DFT results

HSE06 run on W₂IrRh [P4/mmm, No. 123] finished: bulk modulus B_0 = 353 GPa
HSE06 run on Pt₂CuGa₂ [P-3m1, No. 164] finished: bulk modulus B_0 = 152 GPa
GGA-PBEsol run on YTaGe [P4/nmm, No. 129] finished: bulk modulus B_0 = 116 GPa
PET-OMAD-S (machine-learned potential) run on LuTlTe₂ [R-3m, No. 166] finished: bulk modulus B_0 = 34 GPa
PET-OMAD-S (machine-learned potential) run on HfSiO4 [I41/amd] finished: bulk modulus B_0 = 222 GPa
MACE-MPA-0 (machine-learned potential) run on BaCaPtO₃ [C2/m, No. 12] finished: bulk modulus B_0 = 98 GPa
GGA-PBEsol run on Nb₃C₂ [R3m, No. 160] finished: bulk modulus B_0 = 247 GPa
MACE-MPA-0 (machine-learned potential) run on Nb₂Fe [I4/mcm, No. 140] finished: bulk modulus B_0 = 188 GPa
r²SCAN run on SrSnSe₂ [R-3m, No. 166] finished: bulk modulus B_0 = 48 GPa
HSE06 run on SrPdSn₂Si [I4mm, No. 107] finished: bulk modulus B_0 = 72 GPa
r²SCAN run on MgGeN2 [R-3m] finished: bulk modulus B_0 = 212 GPa
GGA-PBEsol run on Sr₂PdZnN [P4/mmm, No. 123] finished: bulk modulus B_0 = 61 GPa